DFT results

When UZn2Ge2 (I4/mmm, no. 139) is calculated with r²SCAN-L, the magnetic moment is 0.47 μB per atom. When CrTiF5 (Immm) is calculated with r2SCAN meta-GGA, the magnetic moment is 0.71 μB per atom. Experiment gives CrTiF5 (phase not stated) a saturation moment per atom of 0.243 μB (4.2 K). When Ti2FeCo (P4/mmm, no. 123) is calculated with DFT (PBEsol), the magnetic moment is 0.18 μB per atom. We ran DFT (PBEsol) on PdRu6Sn4 (P3m1) (at 6 GPa) and found that its magnetic moment is 0.06 μB per atom. When a two-dimensional crystal of CrAsS4 is calculated with DFT (PBEsol), the magnetic moment is 0.32 μB per atom. We ran r²SCAN-L on Sr2Cr2O5 (Pmmm, no. 47) (spins alternating (001) planes) (remark: doubtful) and found that its magnetic moment is 0.11 μB per atom. We ran r²SCAN-L on Cs2NaSmCl6 (Fm-3m) and found that its magnetic moment is 0.50 μB per atom. When V2TeSe6 (C2/m) is calculated with rev-vdW-DF2, the magnetic moment is 0.13 μB per atom. We ran DFT (PBEsol) on FePdPt2Ni4 (P-4m2) (at 3 GPa) and found that its magnetic moment is 0.82 μB per atom. We ran r2SCAN meta-GGA on MnNi5 (Cmmm, no. 65) and found that its magnetic moment is 1.14 μB per atom. We ran DFT (PBEsol) on FeF3 (Pm-3m) (spins up-up-down-down) and found that its magnetic moment is 0.00 μB per atom. When HfMnIr2Co2Al2 (P-4m2, no. 115) is calculated with WC, the magnetic moment is 0.62 μB per atom. We ran r2SCAN meta-GGA on VFe3 (I4/mmm, no. 139) (remark: doubtful) and found that its magnetic moment is 1.47 μB per atom. When V2Nb2O7 (C2/m, no. 12) is calculated with DFT (PBEsol), the magnetic moment is 0.40 μB per atom. We ran DFT (PBEsol) on EuPdGe3 (I4mm, no. 107) and found that its magnetic moment is 1.35 μB per atom. We ran HLE16 on Sr2CoN2O8 (C2/m, no. 12) (at 4 GPa) and found that its magnetic moment is 0.23 μB per atom.